Crystal, Space group, System, Theory, Remark, Result
polar Pca2₁ ZrO2 containing Al on 6.25% of cation sites together with compensating O-site vacancies on 1.56% of O sites, -, "epitaxial constraint: polar phase (111), biaxial strain +1%, orientation of lowest energy for this phase, 1 SQS, Zr30Al2O63", r2SCAN+rVV10, not checked against measurements, calculated band gap (counting any defect levels) 4.0 eV
amorphous InGaZnO4 (cooled at 3 K/ps), -, "Zn atom (neighbours O at 1.98, 2.02, 2.04, 2.06 and 2.25 Å; nearest metal Ga at 2.95 Å), defect-free, quenched sample 7", r2SCAN ΔSCF, not checked against measurements; a learned potential made the glass, core-level Zn 2p binding-energy shift (relative to its element's mean in the defect-free film) -0.01 eV
clean RuAl(110) surface, -, "O atom (bonded to C, and to Ru of the surface; one of 3 alike) of intact adsorbed Mo(CO)6, at a coverage of 1.00/nm²", PBEsol ΔSCF on r2SCAN+rVV10 geometries, "not checked against measurements; at best metastable, as a reacted form is lower", "core-level O 1s binding-energy shift (relative to O bonded to C in gaseous hexacarbonylmolybdenum, after adding the adsorbate-free surface's work function) -3.78 eV"
the reaction Rh(C2H4)2(acac)* → Rh(CH3C(O)CHC(CH2)O)(C2H4)2* + H* on Rh(111) precovered with 23.5 B per nm², -, "1.57 nm² cell, acac: acetylacetonate", r2SCAN+rVV10//rev-vdW-DF2, the same calculation in rev-vdW-DF2 missed its lab check on clean surfaces' barriers; the surface itself rearranges; the layer rearranges into a lower form than its reference; the layer has a lower arrangement that the search missed; the search may have missed a lower arrangement of the layer; the slab's lower magnetic state isn't used, reverse activation barrier from the separately adsorbed products 3.59 eV
Sr2Pb3, P4/mbm, r2SCAN structure, LAK + Boltzmann transport with a constant mean free path, the same calculation in r2SCAN missed its lab check, apparent carrier density from the size of the mean Hall coefficient at 295 K 1.44 ×10²² cm⁻³; Hall mobility at 295 K per nm of mean free path 2.02 cm²/(V s)
diffusion of the Mo self-interstitial along the coincidence interface of tetragonal MoSi2(110) with β-Si3N4(0001), -, "matched at 3:1 surface cells, rotated by 29.9°, Si3N4 strained by 3.1% and 2.8%", r²SCAN, "this method missed its lab check; an idealized interface; metastable, as the host can rebuild around the defect; a path might leave an antisite behind", "migration barrier (along [-111]) 2.68 eV; migration barrier (in the plane, perpendicular to [-111]) 2.68 eV; migration barrier in the easiest direction minus the bulk's 1.29 eV; migration barrier in the easiest direction minus the bulk's, plus the segregation energy -6.14 eV"
H atom in an interstitial site at the Σ11 (113) symmetric tilt grain boundary with tilt axis [1-10] in fluorite CoSi2, -, A = 0.94 nm² per solute, GGA-PBEsol, not checked against measurements, segregation energy from an interstitial site in bulk CoSi2 (negative if bound) (most stable site) -0.45 eV
low quartz (SiO2), -, "pair made of oxygen-site sulfur and silicon-site boron, net charge -1 e", r²SCAN, -, Bader charge of O (one atom 1.9 Å from the defect's centre) -1.61 e; Bader charge of O (mean over 2 atoms 2.0 Å from the defect's centre) -1.61 e; Bader charge of Si (one atom 2.7 Å from the defect's centre) 3.09 e; Bader charge of Si (one atom 3.1 Å from the defect's centre) 3.23 e; Bader charge of O (one atom 3.3 Å from the defect's centre) -1.62 e; Bader charge of Si (one atom 3.3 Å from the defect's centre) 3.23 e
TiSi2, "Fddd, orthorhombic", "lithium hopping between interstitial positions, lattice parameters a < b < c", RPBE on r2SCAN geometries, not checked against measurements, migration barrier (along [110]) 0.39 eV; migration barrier (in all three dimensions) 0.61 eV; solution energy at the highest saddle (against bulk Li) 2.78 eV
clean InP(110) surface after uptake of 1.4 H atoms/nm², -, "reaction H(g) → H(surface), 1.47 nm² slab cell", HSE06//r2SCAN+rVV10, r2SCAN+rVV10 missed its lab check on metals, mean reaction energy (from zero up to this coverage) -2.42 eV
"fluorinated β-Ga2O3(010), θ(F) = 11.6 nm⁻²", -, "reaction Ga* + 3 F* + 2 HBr(g) → Ga vacancy + GaFBr2(g) + 2 HF(g) at a top Ga atom (originally bonded to 3 F and 2 O), 1.37 nm² slab cell", HSE06-D3(BJ)//r2SCAN+rVV10, "r2SCAN+rVV10 missed its lab check on which materials etch; the surface is metastable, as it has a lower form", overall reaction energy per atom removed 3.12 eV
Al3Sc, "Pm-3m, cubic", "lithium diffusion via vacancies, substitutional on the Al site, paired with V_Al", PBEsol on r2SCAN geometries, not checked against measurements, solute-vacancy binding energy (positive if they attract) -0.10 eV
amorphous In-Ga-Zn oxide (In:Ga:Zn = 4:2:3), -, "In atom (bonded to 5 O; 2.62 Å from the defect) at an O vacancy holding two H (charge +2; as one H on metal and a hydroxyl; the missing O was bonded to 3 In; nearest metals In at 2.1 Å, In at 2.5 Å, Zn at 2.8 Å, In at 2.9 Å and Zn at 3.4 Å)", LAK on r2SCAN geometries, "such values missed their lab check, which had only other elements; a learned potential made the glass", quadrupole coupling C_Q of ¹¹⁵In 237 MHz
GaAs, "F-43m, cubic", "periodically ordered alloy containing 1 Al_Ga per 4 Ga lattice sites, P-43m Ga3AlAs4 cell, zero net charge, (111)[11-2] shear deformation with all other strains free to relax", RPBE, -, true shear stress (at 1.4% shear strain) 0.45 GPa; true shear stress (at 3.5% shear strain) 1.09 GPa; true shear stress (at 7% shear strain) 2.06 GPa; true shear stress (at 10.5% shear strain) 2.89 GPa; true shear stress (at 14% shear strain) 3.59 GPa; true shear stress (at 17.5% shear strain) 4.18 GPa
the reaction N2H4* + F* → NH2NH* + HF* on Mo/N-terminated β-Mo2N(001), -, -, harmonic transition-state theory on RPBE//rev-vdW-DF2, -, "log10 of the backward rate constant in s⁻¹ (300 °C, per site at unit coverages) 9.9"
4H-SiC, -, "silicon-site iron, 4H, Si(h) site, charge state -1, 5 unpaired electrons", r²SCAN, -, displacement of Fe from the lattice site 0.00 Å